Calculated properties

Calculations on Re3Se2Te4 in P-6m2 with HISS yield a maximum local spin moment of 1.079 μB.

With r2SCAN, we obtain for CuFeBr2I2 in P1, #1 a maximum local spin moment of 3.727 μB.

Calculations on KPrS2 in R-3m (+1.6% biaxial strain in the (0001) plane) with HSE06 (remark: doubtful: the run may have ended in a false, metastable or unconverged electronic or spin state) yield a maximum local spin moment of 1.966 μB.

Calculations on RbCrSe2O8 in P-3, #147 (on the lattice of RbCrS2O8) with r2SCAN yield a maximum local spin moment of 2.827 μB.

Calculations on Cu2MnHfS4 in I-42m, #121 (-1% biaxial strain in the (010) plane) with LC-ωPBE yield a maximum local spin moment of 4.463 μB.

Calculations on MnCoO4 in P21 with r2SCAN+D3(BJ) yield a maximum local spin moment of 2.671 μB.

Calculations on Rb3CrO4 in I-42m, #121 with MGGAC yield a maximum local spin moment of 0.942 μB.

With sX-LDA, we obtain for FeMoS4Cl in P4/nmm, #129 a maximum local spin moment of 4.322 μB.